DFT results

Q: What does r²SCAN+rVV10 give for Ti5Te4 (space group I4/m)?
A: The modulus of rigidity is 30 GPa and the Young's modulus is 70 GPa.

Task: estimate the r2SCAN result for Th3Si4 (space group Immm).
Answer: modulus of rigidity 52 GPa and Young's modulus 135 GPa

Q: What does r²SCAN+rVV10 give for SiSe (space group Fm-3m)?
A: The modulus of rigidity is 57 GPa and the Young's modulus is 133 GPa.

Task: estimate the r2SCAN result for Nb2C (space group Pbcn).
Answer: modulus of rigidity 118 GPa and Young's modulus 305 GPa